First-principles data

We ran CCSD(T)//ωB97X-D3(BJ) on the gas-phase dissociative ionization e⁻ + GeCl2Br → GeClBr + Cl⁺ + 2 e⁻ (remark: not checked against measurements) and found that its 0 K thermochemical threshold energy is 14.83 eV. We ran PBE0-D3(BJ)//ωB97X-D3(BJ) on the gas-phase dissociative electron attachment e⁻ + PO(OMe) → P(OMe) + O⁻ (remark: not checked against measurements) and found that its 0 K thermochemical threshold energy is 5.50 eV. When the gas-phase dissociative ionization e⁻ + GaMe(NH3) → GaMe⁺ + NH3 + 2 e⁻ is calculated with r2SCAN-D4//ωB97X-D3(BJ) (remark: not checked against measurements), the 0 K thermochemical threshold energy is 8.08 eV. When the gas-phase dissociative ionization e⁻ + SnMe3(CH2Ph) → SnMe3⁺ + CH2Ph + 2 e⁻ is calculated with PBE0-D3(BJ)//ωB97X-D3(BJ) (remark: not checked against measurements), the 0 K thermochemical threshold energy is 8.72 eV. When gas-phase ion-pair production with cation rearrangement (e⁻ + CH2(SiCl3)2 → SiCl3CH2SiCl2⁺ + Cl⁻ + e⁻) (parent molecule: bis(trichlorosilyl)methane) is calculated with PBE0-D3(BJ)//ωB97X-D3(BJ) (remark: not checked against measurements), the 0 K thermochemical threshold energy is 7.84 eV. When the gas-phase dissociative ionization e⁻ + SiHEt3 → SiHEt2⁺ + C2H5 + 2 e⁻ is calculated with r2SCAN-D4//ωB97X-D3(BJ) (remark: not checked against measurements), the 0 K thermochemical threshold energy is 9.94 eV. When the fragmentation of an isolated SeO(OH)2 molecule into SeO(OH)⁻ and OH upon electron attachment is calculated with ωB97M-V//ωB97X-D3(BJ) (remark: not checked against measurements), the 0 K thermochemical threshold energy is 1.41 eV. When the gas-phase dissociative ionization e⁻ + SiPh(OMe)3 → Si(OMe)3⁺ + Ph + 2 e⁻ is calculated with r2SCAN-D4//ωB97X-D3(BJ) (remark: not checked against measurements), the 0 K thermochemical threshold energy is 10.43 eV. When the gas-phase dissociative electron attachment e⁻ + GaCpCl2 → GaCpCl + Cl⁻ is calculated with ωB97M-V//ωB97X-D3(BJ) (remark: not checked against measurements), the 0 K thermochemical threshold energy is 0.50 eV. We ran r2SCAN-D4//ωB97X-D3(BJ) on the gas-phase dissociative ionization e⁻ + Li(dmae) → Li⁺ + dmae + 2 e⁻ (dmae: 2-dimethylaminoethoxo) (remark: not checked against measurements) and found that its 0 K thermochemical threshold energy is 9.19 eV. We ran CCSD(T)//ωB97X-D3(BJ) on the gas-phase ion-pair formation e⁻ + ZnEt(OMe) → ZnEt⁺ + OCH3⁻ + e⁻ (remark: not checked against measurements) and found that its 0 K thermochemical threshold energy is 9.25 eV. When electron-impact dissociative attachment of CF3CH=CHF gas producing CF3CHCH + F⁻ (parent molecule: (E)-1,3,3,3-tetrafluoropropene) is calculated with ωB97M-V//ωB97X-D3(BJ) (remark: not checked against measurements), the 0 K thermochemical threshold energy is 2.05 eV. When gas-phase negative ion formation via e⁻ + H2S2 → HSS + H⁻ (parent molecule: disulfane) is calculated with ωB97M-V//ωB97X-D3(BJ) (remark: not checked against measurements), the 0 K thermochemical threshold energy is 2.35 eV. We ran B2GP-PLYP-D3(BJ)//ωB97X-D3(BJ) on ion-pair production in the gas phase (e + WO2(NH2)2 → WO2(NH2)⁺ + NH2⁻ + e) (remark: not checked against measurements) and found that its 0 K thermochemical threshold energy is 12.17 eV. We ran r2SCAN-D4//ωB97X-D3(BJ) on the gas-phase ion-pair formation e⁻ + HNMe2 → CH2NHMe⁺ + H⁻ + e⁻ (parent molecule: dimethylamine) (remark: not checked against measurements) and found that its 0 K thermochemical threshold energy is 9.00 eV. When the gas-phase DEA reaction CHF2CN + e⁻ → CHFCN⁻ + F (parent molecule: difluoroacetonitrile) is calculated with ωB97M-V//ωB97X-D3(BJ) (remark: not checked against measurements), the 0 K thermochemical threshold energy is 2.97 eV. We ran ωB97M-V//ωB97X-D3(BJ) on the gas-phase dissociative ionization e⁻ + SiH3(SH) → SiH3 + SH⁺ + 2 e⁻ (remark: not checked against measurements) and found that its 0 K thermochemical threshold energy is 14.15 eV. When the gas-phase EI fragmentation pathway GeClI3 + e⁻ → GeClI2 + I⁺ + 2e⁻ is calculated with r2SCAN-D4//ωB97X-D3(BJ) (remark: not checked against measurements), the 0 K thermochemical threshold energy is 12.62 eV. We ran PBE0-D3(BJ)//ωB97X-D3(BJ) on the gas-phase dissociative ionization e⁻ + InF3(NCMe) → InF3 + MeCN⁺ + 2 e⁻ (NCMe: acetonitrile) (remark: not checked against measurements) and found that its 0 K thermochemical threshold energy is 12.90 eV. When the gas-phase ion-pair formation e⁻ + SiBr2I2 → SiBr2I⁺ + I⁻ + e⁻ is calculated with ωB97M-V//ωB97X-D3(BJ) (remark: not checked against measurements), the 0 K thermochemical threshold energy is 7.37 eV. We ran CCSD(T)//ωB97X-D3(BJ) on the gas-phase ion-pair formation e⁻ + Ti(vinyl)Cl3 → Ti(vinyl)Cl2⁺ + Cl⁻ + e⁻ (remark: not checked against measurements; some of this molecule's thresholds have a large triples correction) and found that its 0 K thermochemical threshold energy is 8.38 eV. We ran CCSD(T)//ωB97X-D3(BJ) on the gas-phase dissociative electron attachment e⁻ + AlMe2(OAc) → AlMe(OAc)⁻ + CH3 (remark: not checked against measurements) and found that its 0 K thermochemical threshold energy is 2.76 eV. When the gas-phase dissociative ionization e⁻ + Zr(NMe2)3 → Zr(NMe2)2⁺ + NMe2 + 2 e⁻ is calculated with ωB97M-V//ωB97X-D3(BJ) (remark: not checked against measurements), the 0 K thermochemical threshold energy is 9.33 eV. We ran ωB97M-V//ωB97X-D3(BJ) on the gas-phase dissociative ionization e⁻ + FeOBr → FeO⁺ + Br + 2 e⁻ (remark: not checked against measurements) and found that its 0 K thermochemical threshold energy is 11.96 eV. We ran ωB97M-V//ωB97X-D3(BJ) on the gas-phase dissociative electron attachment e⁻ + InH(OMe) → InH⁻ + OCH3 (remark: not checked against measurements) and found that its 0 K thermochemical threshold energy is 1.50 eV. We ran PBE0-D3(BJ)//ωB97X-D3(BJ) on the gas-phase dissociative electron attachment e⁻ + ReO2Cl3 → ReOCl3⁻ + O (remark: not checked against measurements) and found that its 0 K thermochemical threshold energy is 1.85 eV. We ran PBE0-D3(BJ)//ωB97X-D3(BJ) on the gas-phase electron–AlCl3(CO) collision process yielding the AlCl2(CO)⁺ fragment ion, a neutral Cl atom and 2 free electrons (remark: not checked against measurements) and found that its 0 K thermochemical threshold energy is 12.08 eV. We ran r2SCAN-D4//ωB97X-D3(BJ) on the gas-phase ion-pair formation e⁻ + LaCl3(NHMe2) → LaCl2(NHMe2)⁺ + Cl⁻ + e⁻ (remark: not checked against measurements) and found that its 0 K thermochemical threshold energy is 7.03 eV. When gas-phase negative ion formation via e⁻ + SiClI2 → SiClI + I⁻ is calculated with r2SCAN-D4//ωB97X-D3(BJ) (remark: not checked against measurements), the 0 K thermochemical threshold energy is -1.24 eV. We ran r2SCAN-D4//ωB97X-D3(BJ) on dissociative electron capture by Ga(SH) to form Ga + SH⁻ in the gas phase (remark: not checked against measurements) and found that its 0 K thermochemical threshold energy is 1.35 eV. We ran ωB97M-V//ωB97X-D3(BJ) on the gas-phase ion-pair formation e⁻ + MoO2Cl(NMe2) → MoO2Cl⁻ + NMe2⁺ + e⁻ (remark: not checked against measurements; a ground state's spin is unsure; the ion is taken intact, though it has a lower isomer) and found that its 0 K thermochemical threshold energy is 9.79 eV. When the gas-phase dissociative ionization e⁻ + InCl(OMe) → In(OMe) + Cl⁺ + 2 e⁻ is calculated with PBE0-D3(BJ)//ωB97X-D3(BJ) (remark: not checked against measurements), the 0 K thermochemical threshold energy is 15.06 eV.